V2N (space group P-31m), dissolved Sb, rich limits set by the pure elements or spontaneous vacancies, ignoring other compounds | PBEsol on r2SCAN geometries (remark: the same calculation in r2SCAN missed its lab check; this route is in doubt) | equilibrium activation energy for diffusion by the V vacancy mechanism, relative to its most stable site (V-rich limit) 5.14 eV | equilibrium E_a for V-vacancy-assisted diffusion from the ground-state site, N-rich 3.45 eV